{"formula": "Sc3As2Te", "sg": "P63/mmc", "case": "Br substituting for Te, 1 in 8", "xc": "r2SCAN+SOC", "remark": "doubtful: it includes the strain energy of another functional's geometry", "substitution energy [eV]": 0.21}